Calculations on an Al_{i} (q = 0) center in TiAl (P3m1, trigonal) (40-atom cell) with r2SCAN yield a density of states within about 0.4 eV of the Fermi level of 0.771 states/eV per atom.
Calculations on an Ag_{Pt} center in Pt2CuIn4 (R-3m, rhombohedral) (1 in 8) with PBEsol yield a density of states within about 0.4 eV of the Fermi level of 0.430 states/eV per atom.
With PBEsol, we obtain for a V_{Au} (q = 0) center (12-fold site) in NiAu3 (P4/mmm, tetragonal) (32-atom cell) (remark: doubtful: the average over energy may be far from the value at the Fermi level itself, and can even change the other way) a density of states within about 0.4 eV of the Fermi level of 1.044 states/eV per atom.
Calculations on a Sc_{Nb} center (next to 4 Nb and 4 Ti) in TiNb3 (P4/mmm, tetragonal) (16.7% Sc) with r2SCAN yield a density of states within about 0.4 eV of the Fermi level of 1.427 states/eV per atom.
With HSEsol, we obtain for In2BiSbO4 (P2/m, monoclinic) (remark: doubtful) a density of states within about 0.4 eV of the Fermi level of 0.142 states/eV per atom.
With AM05, we obtain for In9SnBi2 (P4/mmm, tetragonal) a density of states within about 0.4 eV of the Fermi level of 0.527 states/eV per atom.
With PBEsol, we obtain for a V_{La} (q = 0) center (next to 6 Ni and 12 Pt) in LaPt4Ni (P-31m, trigonal) (36-atom cell) a density of states within about 0.4 eV of the Fermi level of 0.827 states/eV per atom.
Calculations on a Mo_{Cr} (q = 0) center in Hf2Mo3Cr (R-3m, rhombohedral) (24-atom cell) with r2SCAN+rVV10 yield a density of states within about 0.4 eV of the Fermi level of 0.560 states/eV per atom.
With PBEsol, we obtain for DyNi4Cd (F-43m) (remark: not the ground state) a density of states within about 0.4 eV of the Fermi level of 1.659 states/eV per atom, a spin polarisation near the Fermi level of -55.60 % and a largest spin moment on one atom of 4.830 μB.
With PBEsol, we obtain for a V_{Cr} (q = 0) center in WCr2PtN (P4/mmm, tetragonal) (40-atom cell) a density of states within about 0.4 eV of the Fermi level of 0.873 states/eV per atom, a spin polarisation near the Fermi level of 0.46 % and a largest spin moment on one atom of 1.197 μB.
Calculations on MgLuScB6 (P-6m2) with PBEsol yield a density of states within about 0.4 eV of the Fermi level of 0.252 states/eV per atom, a shear modulus (Hill average) of 172.1 GPa, a Young's modulus (Hill average) of 390.9 GPa, a highest zone-centre vibration of the computed cell of 755.5 cm⁻¹, an energy of mixing from MgSc2B6 and MgLu2B6 in the P6/mmm structure of 3.525 meV/atom and a Poisson's ratio (Hill average) of 0.136.
Calculations on a Zr_{Cr} center in L12 CrPt3 (1 in 8) with r2SCAN yield a density of states within about 0.4 eV of the Fermi level of 1.030 states/eV per atom, a spin polarisation near the Fermi level of 45.89 %, a net spin moment of the cell of 21.39 μB and a largest spin moment on one atom of 3.276 μB.
With r2SCAN+rVV10+SOC, we obtain for ScPd5Te (P4/mmm) a density of states within about 0.4 eV of the Fermi level of 0.357 states/eV per atom.
Calculations on θ-Al2Cu with LDA yield a density of states within about 0.4 eV of the Fermi level of 0.340 states/eV per atom.
With HSE06, we obtain for a Si_{As} center in TaNbCAs (P-3m1, trigonal) (1 in 8) a density of states within about 0.4 eV of the Fermi level of 0.260 states/eV per atom.
With r2SCAN, we obtain for Al substituting for Ti (14-fold site) in Ti (P6/mmm) (1 in 36) a density of states within about 0.4 eV of the Fermi level of 0.989 states/eV per atom.
With revTPSS, we obtain for a neutral Ti-on-Ga antisite in Ti4GaSiC2 (P-6m2) (32-atom cell) a density of states within about 0.4 eV of the Fermi level of 0.488 states/eV per atom.
Calculations on a Va_{Ti} (q = 0) center (site 3 of 3) in Ti3V2CN4 (I4mm, tetragonal) (50-atom cell) with MGGAC yield a density of states within about 0.4 eV of the Fermi level of 0.481 states/eV per atom.
With rev-vdW-DF2, we obtain for Ti7Al (Fm-3m, cubic) a density of states within about 0.4 eV of the Fermi level of 1.528 states/eV per atom.
With LDA, we obtain for Ag substituting for Ru (site 3 of 5) in Ru3Rh (P-6m2) (11.1% Ag) a density of states within about 0.4 eV of the Fermi level of 0.959 states/eV per atom.
With r2SCAN, we obtain for a Pb_{In} center in SrLa2InN (P2/m, monoclinic) (1 in 6) a density of states within about 0.4 eV of the Fermi level of 0.420 states/eV per atom.
Calculations on a neutral In interstitial in SrLa5In6 (Immm) (24-atom cell) with HSEsol yield a density of states within about 0.4 eV of the Fermi level of 0.553 states/eV per atom.
Calculations on a V_{N} (q = 0) center (site 2 of 3) in Ti8C3N4 (C2/m, monoclinic) (30-atom cell) with r2SCAN+D3(BJ)-ATM yield a density of states within about 0.4 eV of the Fermi level of 0.475 states/eV per atom.
With HSEsol, we obtain for O substituting for N (site 4 of 8) in ZrTiV2N4 (R3m) (12.5% O) a density of states within about 0.4 eV of the Fermi level of 0.394 states/eV per atom.